DFT results

Task: estimate the r2SCAN+rVV10 result for bulk AlB2-type TiB2 (stress-free) (remark: not checked against measurements).
Answer: lattice constant a 3.023 Å and lattice constant c 3.215 Å

Task: estimate the ωB97M(2)//PBE0-D3(BJ) result for the gas-phase reaction Nb(CH3O)5 → Nb(CH3O)3(HCHO) + CH3OH (remark: the same calculation in ωB97M-V missed its lab check on main-group barriers).
Answer: activation enthalpy at 298 K (one step) 175.2 kJ mol⁻¹

Q: What does RPBE//rev-vdW-DF2 give for the reaction W(CH3C(CH2)(CH3)N)((CH3)3CN)* → W((CH3)3CN)* + CH3C(CH2)(CH3)N* on W(110) (remark: this method puts whole depositions too far uphill; a ligand is bound by another atom than usual; a bond is so stretched that an adsorbate may be little more than its pieces)?
A: The Δ<sub>r</sub>E for separately adsorbed species is -0.37 eV.

Q: What does HSE06-D3(BJ)//r2SCAN+rVV10 with a ωB97M-V cluster correction give for the etch step (*O)2SiCl2 + Cl2(g) → (*O)SiCl3 + *OCl (Cl2 breaking the Si-O back bond) on α-quartz SiO<sub>2</sub>(0001) surface with 9.7 geminal OH groups per nm² (cell area 1.44 nm²) (remark: not checked against measurements)?
A: The adsorption energy E<sub>ads</sub> before reaction (negative = exothermic) is -0.26 eV and the energy change on forming the product from the separated reactants is 2.33 eV.

Q: What does LAK on r2SCAN geometries give for a Zn atom (bonded to 4 O; 3.47 Å from the defect) at an O vacancy holding one H (charge +1; as H on metal; the missing O was bonded to 1 Ga and 3 Zn; nearest metals Zn at 1.8 Å, Zn at 1.9 Å, Zn at 2.3 Å, Ga at 2.8 Å and Zn at 3.3 Å) in amorphous In-Ga-Zn oxide (In:Ga:Zn = 1:3:6) (remark: such values missed their lab check; a learned potential made the glass)?
A: The nuclear quadrupole coupling constant C_Q of ⁶⁷Zn is 19.8 MHz.

Task: estimate the rev-vdW-DF2//r2SCAN+rVV10 result for the reaction In(CH3)3(g) → In(CH3)2* + CH3* (dissociative adsorption; In(CH3)2 goes to the N rest atom and CH3 to the Al adatom) at an adatom and the nearest rest atom (bare Al and bare N) on clean (2×2)-reconstructed AlN(000-1) with aluminum adatoms (1.00 nm² supercell) (remark: not checked against measurements).
Answer: E(product, best site found) − E(separated reactants) -2.26 eV

Q: What does scalar-relativistic ωB97M-V give for an isolated pair of neutral Cr and Cs atoms (lowest electronic state found, relative to the separate atoms) (remark: not checked against measurements)?
A: The potential energy of interaction with the atoms 0.3 Å apart is 8238.1 eV, the potential energy of interaction with the atoms 0.35 Å apart is 5573.3 eV, the potential energy of interaction with the atoms 0.4 Å apart is 3929.4 eV, the potential energy of interaction with the atoms 0.45 Å apart is 2834.2 eV, the potential energy of interaction with the atoms 0.5 Å apart is 2047.7 eV and the potential energy of interaction with the atoms 0.6 Å apart is 1108.5 eV.

Q: What does r2SCAN+rVV10 give for the reaction Si-N + H2S → Si-SH + H-N of one molecule with one Si-N bond in hydrogenated amorphous SiCN with 39 atomic percent hydrogen (simulated as Si<sub>36</sub>N<sub>22</sub>C<sub>28</sub>H<sub>54</sub>) (one representative 1.75 Å bond, attacked Si coordinated by 1 N and 3 C, leaving N by 3 Si at 119° and 143° to that bond) (remark: this method missed its lab check on reaction energies; the glass is a bond-switching model)?
A: The Gibbs free energy of reaction at 25 °C with each gas at 1 bar is 0.84 eV, the Gibbs free energy of reaction at 400 °C with each gas at 1 bar is 1.43 eV and the Gibbs free energy of reaction at 900 °C with each gas at 1 bar is 2.16 eV.

Task: estimate the r2SCAN+rVV10 result for NH<sub>3</sub> on unpassivated RuO<sub>2</sub>(110) (non-dissociative adsorption, θ = 0.85 nm⁻²) (remark: the slab's magnetism is unchecked; the slab's magnetism is probably much exaggerated).
Answer: E<sub>def</sub>(surface) 0.08 eV, adsorbate preparation energy 0.01 eV, interaction energy of the deformed adsorbate and surface -2.04 eV, dispersion component of the adsorption energy from the nonlocal correlation functional -0.19 eV, zero-point vibrational energy difference upon adsorption 0.13 eV and highest harmonic wavenumber of the adsorbate 3556 cm-1

Q: What does scalar-relativistic CCSD(T) give for an isolated pair of neutral C and Mo atoms (lowest electronic state found, relative to the separate atoms) (remark: not checked against measurements)?
A: The potential energy of interaction with the atoms 0.4 Å apart is 1003.9 eV, the potential energy of interaction with the atoms 0.45 Å apart is 726.0 eV, the potential energy of interaction with the atoms 0.5 Å apart is 538.6 eV, the potential energy of interaction with the atoms 0.6 Å apart is 310.7 eV, the potential energy of interaction with the atoms 0.7 Å apart is 181.4 eV and the potential energy of interaction with the atoms 0.8 Å apart is 105.3 eV.

Q: What does r2SCAN+rVV10 give for a free-standing (101) slab of nonpolar orthorhombic (Pbcn) Hf<sub>0.5</sub>Zr<sub>0.5</sub>O<sub>2</sub> with 3 cation layers (bare slab with cations ordered in alternating Hf and Zr planes, Miller indices for a 4.9 × 5.7 × 5.2 Å cell) (remark: not checked against measurements)?
A: The ΔE<sub>bulk</sub> of the parent phase relative to the m-phase (P21/c) is 131.9 meV per cation.

Task: estimate the r2SCAN+rVV10 result for a surface Mo atom (bonded to H and 10 Mo, and to F of the adsorbate; level with the adsorbate-free surface's top heavy atom) beside reacted HF (split into F (on Mo) and H (on Mo)) on bare Mo(110) (coverage 0.89 per nm²) (remark: other products may be lower).
Answer: d_Mo-H 2.06 Å, min. Mo-Mo bond distance 2.63 Å, longest Mo–Mo bond length 3.18 Å and Mo–F bond length to the adsorbate 2.14 Å

Task: estimate the ωB97X-V result for an intermediate of the gas-phase ligand exchange NiCl2 + Al(CH3)3 → Ni(CH3)Cl + Al(CH3)2Cl (triplet, with both the old and the new bonds).
Answer: d(Al–Cl) for the bond formed by the reaction 2.25 Å and Al–Cl Mayer BO (bond made in the reaction) 0.71

Q: What does HSE06 on r2SCAN geometries give for a Zn atom (bonded to 4 O at 1.94 to 2.01 Å) in amorphous In-Ga-Zn oxide (In:Ga:Zn = 3:2:1) (defect-free, quenched sample 2) (remark: such values missed their lab check; a learned potential made the glass)?
A: The nuclear quadrupole coupling constant C_Q of ⁶⁷Zn is -17.2 MHz.

Task: estimate the r2SCAN+rVV10 with PBEsol's Born charges and ε∞ result for the anatase polymorph of TiO<sub>2</sub> with 4 Al and 4 Ta incorporated substitutionally at Ti sites for every 8 formula units (lowest-energy configuration found, relaxed to zero stress, space group P2/c, parent anatase axes with a ≤ b, single domain at 0 K and constant strain) (remark: this method missed its lab check).
Answer: smallest principal static dielectric constant ε<sub>s</sub>,min 12.0, intermediate principal value of the static permittivity tensor 12.9 and maximum principal static relative permittivity 14.5

Q: What does transition-state theory on rev-vdW-DF2//r2SCAN+rVV10 give for the reaction N-H* + IMe → N* and (IMe·H)* (IMe = 1,3-dimethylimidazol-2-ylidene) on amorphous Si3N4 with 4.3 NH2 and 4.3 NH per nm² (1.16 nm² cell, gas at 10 Pa) (remark: this method missed its lab check on sticking probabilities; its edge-sharing tetrahedra may be unusually reactive; one patch of a glass that a learned potential made; the product can fall back, so it assumes a further step that takes 1 s; the slab has a lower form)?
A: The base-10 logarithm of the per-site net rate in s⁻¹ at 150 °C, assuming no competing reactions is -8.3, the base-10 logarithm of the per-site net rate in s⁻¹ at 250 °C, assuming no competing reactions is -9.3, the base-10 logarithm of the per-site net rate in s⁻¹ at 350 °C, assuming no competing reactions is -10.0 and the base-10 logarithm of the per-site net rate in s⁻¹ at 450 °C, assuming no competing reactions is -10.5.